First-principles data

r2SCAN+rVV10 gives arsenious oxide (As2O3) [Fdd2] a mass density of 3.74 g/cm^3, an energy relative to competing phases of 24 meV atom⁻¹ and an atomization energy per atom of 4.21 eV per atom. In experiments on As2O3 (arsenolite, Fd-3m), the density is 3.87 g/cm³ (298 K, X-ray density). In experiments on As2O3 (arsenolite, Fd-3m), the cohesive energy is 4.1007 eV per atom (0 K).
r2SCAN gives CoIMgO6 [P312] a mass density of 5.37 g/cm^3, an energy relative to competing phases of -33 meV atom⁻¹ and an atomization energy per atom of 3.99 eV per atom.
r2SCAN predicts that thallium(I) uranate (Tl2UO4) [Pbam] has a mass density of 9.04 g/cm^3 and an atomization energy per atom of 5.25 eV per atom.
PBE predicts that AgSbSr [P6_3/mmc] has a mass density of 6.04 g/cm^3, an energy relative to competing phases of -113 meV atom⁻¹, an atomization energy per atom of 3.04 eV per atom and a DOS at the Fermi level of 0.014 per eV per atom.
PBE gives NaGd2CuS4 [Cmcm] a mass density of 4.89 g/cm^3, an energy relative to competing phases of 0 meV atom⁻¹ and an atomization energy per atom of 4.66 eV per atom.
vdW-DF-cx predicts that TiAs2Se5 [C2] has a mass density of 5.23 g/cm^3 and an energy relative to competing phases of 60 meV atom⁻¹.
r2SCAN predicts that CdK2Pb [Cmcm] has a mass density of 4.26 g/cm^3, an energy relative to competing phases of -55 meV atom⁻¹ and an atomization energy per atom of 1.67 eV per atom.
r2SCAN gives ZrAl3-type MnPd3 a mass density of 10.46 g/cm^3, an energy relative to competing phases of -4 meV atom⁻¹, an atomization energy per atom of 4.25 eV per atom and a DOS at the Fermi level of 0.77 per eV per atom.